1. amorphous In-Ga-Zn oxide (In:Ga:Zn = 2:2:1), O atom (bonded to 1 In, 1 Ga and 1 Zn; to 2 In, 1 Ga and 1 Zn without the defect; 1.56 Å from the defect) at interstitial H (charge +1; as a hydroxyl; nearest metals Zn at 2.4 Å, In at 2.6 Å, In at 2.7 Å, Zn at 2.8 Å and Ga at 2.9 Å): r2SCAN (remark: such values missed their lab check; a learned potential made the glass) nuclear quadrupole coupling constant C_Q of ¹⁷O -4.08 MHz, η (EFG) 0.75
2. gas-phase conversion of Ru(dmbd)(CO)2 into RuH(dmbd)(NH2)(CO)2 through oxidative addition of NH3, dmbd: 2,3-dimethylbutadiene: transition-state theory with Eckart tunneling on r2SCAN-D4//ωB97X-D3(BJ) (remark: the same calculation in ωB97M-V missed its lab check on rates; may be far slower at low pressure) log₁₀[k∞(100 °C)/(cm³ molec⁻¹ s⁻¹)] -23.1, log₁₀[k∞(200 °C)/(cm³ molec⁻¹ s⁻¹)] -21.2, log₁₀[k∞(300 °C)/(cm³ molec⁻¹ s⁻¹)] -19.9, log₁₀[k∞(400 °C)/(cm³ molec⁻¹ s⁻¹)] -18.9